Within HSEsol, the (110) surface plane of TiTaCo$_{2}$ in P4/mmm, No. 123 (d$_{slab}$ = 6.0 Å) is found to have a near-Fermi-level density of states (DOS, window half-width ≈ 0.2 eV) of 0.626 states/eV per atom.

Within PBEsol, the (100) surface plane of Rb$_{2}$MnHgCl$_{6}$ in Fm-3m, No. 225 (d$_{slab}$ = 14.4 Å) (remark: not the ground state) is found to have an ionization potential (IP) of 5.24 eV.

Within mTASK, Mg substituting for Hf in HfS3 in P21/m (12.5% Mg) (remark: doubtful: the cells may be in different spin or electronic states, so their differences needn't come from the stated change) is found to have a net magnetic moment of the simulation cell (spin only) of 1.989 μ_B and a maximum spin magnetic moment on a single atom of 0.335 μ_B.

Within r2SCAN+D3(BJ), Nb$_{2}$Sn$_{3}$S$_{10}$ in C2/m, No. 12 is found to have a formation energy from the elements of -0.81 eV/atom.

Within AM05, rock salt niobium monocarbide in Fm-3m, No. 225 is found to have a near-Fermi-level density of states (DOS, window half-width ≈ 0.4 eV) of 0.373 states/eV per atom.

Within MACE-MPA-0 (machine-learned potential), Fe2Co2Ni3Au5 in Cm is found to have a formation energy from the elements of 0.14 eV/atom.

Within HSE06, a neutral O interstitial in SrMg2Ti2O7 in Imm2 (24-atom cell) is found to have a calculated width of the largest electronic gap close to E$_{F}$ of 3.897 eV and a calculated energy separation between the highest filled and lowest empty states of 3.897 eV.

Within SG4, neutral interstitial Te in cuprous telluride (Cu$_{2}$Te) in C2/m, No. 12 (24-atom cell, Cu-rich growth conditions) (remark: doubtful: it includes the strain energy of another functional's geometry) is found to have a ΔE$_{f}$ of 1.61 eV.